| crystal | space group | case | theory | remark | result |
|---|---|---|---|---|---|
| rhombohedral Mn2Bi3 | R-3c | - | PBEsol | - | incompressibility 47 GPa |
| tetragonal Ba3LaAg4 | P4/mmm | La(i) (q = 0) defect, 32-atom supercell, referenced to the pure elements | vdW-DF-cx | doubtful: it includes the strain energy of another functional's geometry | defect formation enthalpy ΔH_f 1.27 eV |
| rhombohedral SrLa2ZrO6 | R3 | Sr(La) (q = 0) defect (site 1 of 2), 70-atom supercell, referenced to the pure elements | SevenNet-l3i5 (machine-learned potential) | - | defect formation enthalpy ΔH_f 2.03 eV |
| orthorhombic Nb6Mo5Co(001) surface | Immm | d_slab = 13.5 Å | r2SCAN | - | mean nearest-neighbor separation 2.701 Å; film thickness measured between the outermost atomic centers 11.21 Å; shortest nearest-neighbor distance 2.653 Å |
| rhombohedral ordered Ge3.5Si2.5C | R3m | V(Ge) (q = 0) defect (site 7 of 7), 42-atom supercell, referenced to the pure elements | SevenNet-l3i5 (machine-learned potential) | - | defect formation enthalpy ΔH_f 1.46 eV |
| CoNi | I41/amd | Ir substituting for Co, 1 in 16 | r2SCAN+rVV10 | - | substitution energy 0.05 eV |
| monoclinic In2Al2As2PSb | Cm | - | r2SCAN+SOC | - | enthalpy of mixing ΔH_mix from the Cm end members In2Al2P3Sb and In2Al2As3Sb 1.453 meV atom⁻¹ |
| orthorhombic SrNiAs2(100) surface | Cmcm | d_slab = 8.7 Å | rMS-RPBEl | doubtful: it includes the strain energy of another functional's geometry | E_surf 0.77 J/m² |